DFT results

HSE06 gives a (100)-oriented SrMg₂Rh₂ surface in P4/mbm (7.8 Å thick film) a work function Φ of 3.75 eV.
r²SCAN gives a (110)-oriented Pt₃Sb₂ surface in Ibam (11.1 Å thick film) a work function Φ of 4.56 eV.
HSE06 gives the (110) surface of Heusler YCu2In in Fm-3m (4.6 Å film) a calculated Eg of 0.00 eV.
r²SCAN gives the (100) surface of FePtCu2 in I-4m2 (5.5 Å film) a nearest-neighbor distance averaged over all atoms of 2.562 angstrom, a slab thickness between the outermost nuclei of 3.848 angstrom and a minimum atomic pair distance r_min of 2.530 angstrom.